r²SCAN+U gives Ca1 Ni1 O4 Sc1 (space group Pnma) a formation energy of -2.6 eV/atom.
r²SCAN+U gives Hf2 Ni1 O6 Sr1 (space group C2/m) a V/N of 13 A^3/atom.
r2SCAN gives Hf4 N4 Zn3 (space group P3m1) (NSP calculation) a mass density of 10.78 g/cc, a cohesive energy per atom of 5.58 eV/atom and a DOS(EF) of 0.21 per eV per atom.
r²SCAN+U predicts that Ge1 Mn1 O6 Sb1 (space group Pmn2₁) (remark: the magnetic order is undecided) has a total magnetic moment per atom of 0.4 μB/atom.
r²SCAN+U+rVV10 predicts that Fe2 H1 O3 (space group P1) has a total magnetic moment per atom of 0.0 μB/atom.
r2SCAN predicts that V2FeIr (space group Fm-3m) has a total magnetic moment per atom of 0.2 μB/atom.
r²SCAN+rVV10 predicts that As6 Re3 Si1 (space group I4/mmm) has a mass density of 10.45 g/cc, a decomposition energy (negative if stable) of 49 meV atom⁻¹ and a cohesive energy per atom of 4.81 eV/atom.
HSE06 gives Er2 Mo1 O5 (space group C2/m) (remark: 4f levels left out) a calculated minimum direct band gap of 1.29 eV.
r2SCAN predicts that Co1 Na2 O3 (space group Cmc2₁) has a maximum atomic magnetic moment μ_max of 2.80 μB, a net magnetization of 0.00 T and an energy change from FM to the most stable non-FM ordering of -308 meV per magnetic atom.
r2SCAN gives O6 Ru2 Ti1 (space group P2₁/c) a maximum atomic magnetic moment μ_max of 0.92 μB, a net magnetization of 0.00 T and a magnitude of the spin polarization at the Fermi level of 0.00 %.
r2SCAN predicts that In1 O5 Ti1 Y1 (space group Cmc2₁) has a total magnetic moment per atom of 0.0 μB/atom.
r2SCAN predicts that Ge3 N4 Zn3 (space group P3̄m1) has a V/N of 13 A^3/atom.